Calculated properties

We ran rev-vdW-DF2//r2SCAN+rVV10 on the etch step (*O)2SiF2 + HF(g) + NH3(g) → (*O)SiF3 + *OH + NH3(g) (HF breaking the Si-O back bond, with NH3 as the proton's relay; once the site has reacted with 1 HF) on α-cristobalite SiO2(101) with 4.9 single silanols per nm² (1.63 nm² cell) (remark: r2SCAN+rVV10 missed its lab check on barriers; a higher saddle may lie on the way) and found that its activation barrier (from the adsorbed state) is 0.75 eV, its transition-state energy (relative to the separated reactants) is -0.90 eV, its reverse barrier (from an intermediate) is 0.49 eV and its overall barrier (largest rise from any state to a later one, desorption included) is 1.34 eV.